Computed values

Compound, Space group, Method, Atomic volume [Å³ per atom]
AlPd₆V, #123, r2SCAN meta-GGA, 14.5
O₅TiY₂, #62, r2SCAN meta-GGA, 11.1
CrCs₂F₅, #123, r2SCAN meta-GGA, 21.7
Sc₅Se₆, #12, r2SCAN+rVV10, 21.5